Computed values

hybrid DFT (HSE06) predicts that the dysprosium erbium indium telluride DyEr<sub>2</sub>In<sub>3</sub>Te<sub>6</sub> [#12] (remark: 4f levels left out) has a computed smallest direct band-gap energy E<sub>g</sub>,dir of 0.84 eV.
hybrid DFT (HSE06) gives the silver lead copper oxide AgPbCuO<sub>4</sub> [#74] a computed smallest direct band-gap energy E<sub>g</sub>,dir of 1.32 eV, a computed band gap with SOC of 0.84 eV and a computed min. direct gap (incl. SOC) of 1.33 eV.
hybrid DFT (HSE06) predicts that Rb2NaReO4 [I-4] has a computed smallest direct band-gap energy E<sub>g</sub>,dir of 3.14 eV, a computed band gap with SOC of 2.92 eV and a computed min. direct gap (incl. SOC) of 3.12 eV.
hybrid DFT (HSE06) predicts that KGdPo<sub>2</sub> [#166] has a computed smallest direct band-gap energy E<sub>g</sub>,dir of 1.64 eV and a computed band gap with SOC of 0.95 eV.
hybrid DFT (HSE06) predicts that CdZn2Cl6 [C2/c] has a computed smallest direct band-gap energy E<sub>g</sub>,dir of 5.19 eV and a computed band gap with SOC of 5.12 eV.
hybrid DFT (HSE06) gives Na<sub>2</sub>MnP<sub>2</sub>O<sub>7</sub> [#2] a computed smallest direct band-gap energy E<sub>g</sub>,dir of 5.31 eV.
hybrid DFT (HSE06) predicts that Ca3BiP [P4/mbm] has a computed smallest direct band-gap energy E<sub>g</sub>,dir of 0.88 eV, a computed band gap with SOC of 0.52 eV and a computed min. direct gap (incl. SOC) of 0.52 eV.
DFT (r2SCAN) predicts that AlSiO<sub>3</sub>(OH) [#14] has a computed smallest direct band-gap energy E<sub>g</sub>,dir of 6.90 eV.
hybrid DFT (HSE06) predicts that Ti2VO6 [Pnnm] has a computed smallest direct band-gap energy E<sub>g</sub>,dir of 3.01 eV.
hybrid DFT (HSE06) gives AgCrBr4 [P2/m] a computed smallest direct band-gap energy E<sub>g</sub>,dir of 1.96 eV.
hybrid DFT (HSE06) gives the rubidium thallium neptunium chloride RbTl<sub>2</sub>NpCl<sub>6</sub> [#146] a computed smallest direct band-gap energy E<sub>g</sub>,dir of 3.67 eV.
hybrid DFT (HSE06) predicts that the strontium bismuth nitride Sr<sub>5</sub>Bi<sub>3</sub>N [#140] has a computed smallest direct band-gap energy E<sub>g</sub>,dir of 1.08 eV, a computed band gap with SOC of 0.84 eV and a computed min. direct gap (incl. SOC) of 0.89 eV.
hybrid DFT (HSE06) predicts that the strontium palladium titanium oxide Sr<sub>2</sub>PdTiO<sub>6</sub> [#225] has a computed smallest direct band-gap energy E<sub>g</sub>,dir of 2.40 eV and a computed band gap with SOC of 2.36 eV.
hybrid DFT (HSE06) gives CsK2Au3As2 [R-3m] a computed smallest direct band-gap energy E<sub>g</sub>,dir of 1.47 eV, a computed band gap with SOC of 1.20 eV and a computed min. direct gap (incl. SOC) of 1.20 eV.
hybrid DFT (HSE06) gives the zinc niobium fluoride ZnNbF<sub>6</sub> [#2] a computed smallest direct band-gap energy E<sub>g</sub>,dir of 2.23 eV.
hybrid DFT (HSE06) predicts that CeAgOTe [#129] has a computed smallest direct band-gap energy E<sub>g</sub>,dir of 2.37 eV.
hybrid DFT (HSE06) gives AgSb<sub>3</sub>S<sub>5</sub> [#12] a computed smallest direct band-gap energy E<sub>g</sub>,dir of 0.71 eV, a computed band gap with SOC of 0.61 eV and a computed min. direct gap (incl. SOC) of 0.63 eV.
hybrid DFT (HSE06) predicts that YIn3Se6 [P21/m] has a computed smallest direct band-gap energy E<sub>g</sub>,dir of 1.28 eV and a computed band gap with SOC of 0.99 eV.
GW (G0W0 from r2SCAN) gives BaSr<sub>2</sub>MgSi<sub>2</sub>O<sub>8</sub> [#164] a computed smallest direct band-gap energy E<sub>g</sub>,dir of 8.04 eV, a quasiparticle residue at the top of the valence band of 0.79, a quasiparticle renormalization factor Z at the CBM of 0.86, a computed band gap with SOC of 7.85 eV and a computed min. direct gap (incl. SOC) of 8.04 eV.
hybrid DFT (HSE06) gives the sodium silver bismuth bromide Na<sub>2</sub>AgBiBr<sub>6</sub> [#146] a computed smallest direct band-gap energy E<sub>g</sub>,dir of 3.77 eV, a computed band gap with SOC of 2.56 eV and a computed min. direct gap (incl. SOC) of 2.77 eV.
hybrid DFT (HSE06) gives K<sub>3</sub>ClF<sub>6</sub> [#14] a computed smallest direct band-gap energy E<sub>g</sub>,dir of 4.81 eV and a computed band gap with SOC of 4.77 eV.
hybrid DFT (HSE06) gives the indium gallium fluoride In<sub>3</sub>GaF<sub>6</sub> [#69] a computed smallest direct band-gap energy E<sub>g</sub>,dir of 1.85 eV and a computed band gap with SOC of 1.81 eV.
r2SCAN+rVV10 gives the strontium silver arsenide Sr<sub>2</sub>AgAs [#225] a computed smallest direct band-gap energy E<sub>g</sub>,dir of 0.62 eV.
hybrid DFT (HSE06) predicts that Tl2Pb2US6 [C2/m] has a computed smallest direct band-gap energy E<sub>g</sub>,dir of 2.18 eV, a computed band gap with SOC of 1.86 eV and a computed min. direct gap (incl. SOC) of 1.90 eV.
hybrid DFT (HSE06) predicts that the thallium copper sulfide Tl<sub>2</sub>Cu<sub>2</sub>S<sub>3</sub> [#62] has a computed smallest direct band-gap energy E<sub>g</sub>,dir of 0.85 eV, a computed band gap with SOC of 0.85 eV and a computed min. direct gap (incl. SOC) of 0.85 eV.
DFT (r2SCAN) gives the calcium yttrium niobium oxide CaYNb<sub>2</sub>O<sub>7</sub> [#74] a computed smallest direct band-gap energy E<sub>g</sub>,dir of 0.24 eV.
hybrid DFT (HSE06) gives the barium copper gold antimonide Ba<sub>2</sub>CuAuSb<sub>2</sub> [#187] a computed smallest direct band-gap energy E<sub>g</sub>,dir of 0.22 eV and a computed band gap with SOC of 0.00 eV.
r2SCAN+rVV10 gives Tl3LaSm2Te6 [C2/m] (remark: 4f levels left out) a computed smallest direct band-gap energy E<sub>g</sub>,dir of 1.52 eV, a computed band gap with SOC of 0.78 eV and a computed min. direct gap (incl. SOC) of 1.35 eV.
hybrid DFT (HSE06) predicts that C<sub>3</sub>H<sub>9</sub>In [#148] has a computed smallest direct band-gap energy E<sub>g</sub>,dir of 5.06 eV and a computed band gap with SOC of 5.01 eV.
hybrid DFT (HSE06) gives the cesium potassium gold oxide Cs<sub>2</sub>KAuO<sub>2</sub> [#136] a computed smallest direct band-gap energy E<sub>g</sub>,dir of 2.82 eV, a computed band gap with SOC of 2.67 eV and a computed min. direct gap (incl. SOC) of 2.76 eV.
hybrid DFT (HSE06) predicts that C12H12NaO12Yb [C2221] has a computed smallest direct band-gap energy E<sub>g</sub>,dir of 3.56 eV.
DFT (r2SCAN) predicts that the rubidium chromium fluoride Rb<sub>2</sub>CrF<sub>8</sub> [#12] has a computed smallest direct band-gap energy E<sub>g</sub>,dir of 0.67 eV.